Simulation summary

amorphous In-Zn-O with In:Zn = 1:3, In atom (bonded to 6 O; 3.64 Å from the defect) at an O vacancy with one H 3.4 Å away (charge -1; as H on metal; the missing O was bonded to 3 In and 1 Zn; the metals nearest to the vacant site are In at 1.7 Å, Zn at 2.0 Å, Zn at 2.2 Å, Zn at 2.7 Å and Zn at 3.0 Å) by LAK on r2SCAN geometries (remark: such values missed their lab check, which had only other elements; a learned potential made the glass; it may ionize in a larger cell; metals trap two of the electrons, and in HSE06 such forms are almost never as stable as charge +1) -> ¹¹⁵In NMR quadrupolar coupling parameter C_Q 303 MHz
ruthenium monosilicide [Pm-3m], Zn(i) by r2SCAN (remark: not checked against measurements; it pushes an atom of Si off its site) -> E_sol(Zn) vs. bulk Zn 6.58 eV